## monoclinic sodium ferrite (NaFeO2) in Pc, fluorine incorporated on the oxygen sublattice (site 2 of 2), 1 out of 16
PBEsol results
total spin moment m_s of the cell: 1 μB
highest spin moment of any atom: 3.365 μB

## (001) tetragonal Pd2Cu surface in I4/mmm, 11.0 Å slab
HISS results
remark: doubtful
work function Φ: 5.12 eV

## monoclinic InAlS3 in C2/m, 2D slab, 2L
HSE06+D3 results
cleaving energy: 0.21 J/m2

## tetragonal ditungsten boride (W2B) in I4/mcm, (101) surface, 9.0 Å slab
PBEsol results
γ_surf: 3.70 J/m2

## monoclinic Co2AsO4Cl in P21/m, molybdenum incorporated on the arsenic sublattice, 1 out of 4
vdW-DF-cx results
total spin moment m_s of the cell: 23 μB
highest spin moment of any atom: 2.512 μB

## monoclinic ordered Sr0.2Ca0.8O in C2/m
r²SCAN results
volume per atom: 14.5 Å3/atom

## triclinic Ag2VAsO6 in P-1, germanium incorporated on the arsenic sublattice, 1 out of 4
GAM results
total spin moment m_s of the cell: 0.972 μB
highest spin moment of any atom: 0.131 μB

## orthorhombic SrLa2CuAg5 in Amm2
PET-OMAD-S (machine-learned potential) results
remark: doubtful: it relaxed to a cell whose proportions differ from the given one's by over 8%
formation energy per atom: -0.22 eV per atom

## CsLuTe2 in R-3m, (11-20) surface, 6.6 Å film
r2SCAN+SOC results
remark: doubtful: it includes the strain energy of another functional's geometry
γ_surf: 0.44 J/m2

## HfWTi2O8 in C222, neutral Ti vacancy, 36-atom cell
LDA results
density of states N(E) averaged over approximately E_F ± 0.4 eV: 0.374 states/eV per atom
spin polarisation in the vicinity of the Fermi level: 8.51 %
total spin moment m_s of the cell: 0.532 μB
highest spin moment of any atom: 0.206 μB

## rhombohedral Pt2NiAl3 in R3m, gallium incorporated on the aluminum sublattice (site 2 of 3), doped with 8.33% gallium
HSE06 results
density of states N(E) averaged over approximately E_F ± 0.4 eV: 0.351 states/eV per atom

## (010) monoclinic Ba4GeBr4 surface in C2/m, 9.5 Å slab
PBEsol results
calculated energy gap: 0.49 eV

## D019 Mn3Ga in P63/mmc, zirconium incorporated on the manganese sublattice, 1 out of 18
PBEsol results
remark: not the ground state
density of states N(E) averaged over approximately E_F ± 0.4 eV: 1.214 states/eV per atom
spin polarisation in the vicinity of the Fermi level: 30.01 %
total spin moment m_s of the cell: 24.21 μB
highest spin moment of any atom: 1.670 μB

## hexagonal Ta3VN4 in P-6m2
PBEsol+DMFT results
largest local d moment surviving at long times in the paramagnet: 0.017 μB
maximum short-time (τ = 0) d-shell moment: 1.684 μB

## Ti2CuAl3 in P63/mmc
PBEsol results
v_t (polycrystal): 4.587 km s⁻¹
elastic-constant Debye temperature T_D: 613.3 K

## hexagonal potassium bismuthide in P63/mmc, arsenic incorporated on the bismuth sublattice, 1 out of 6
CAM-B3LYP results
calculated largest spacing between adjacent energy levels near the Fermi level: 2.650 eV
calculated highest occupied to lowest unoccupied eigenvalue gap: 2.650 eV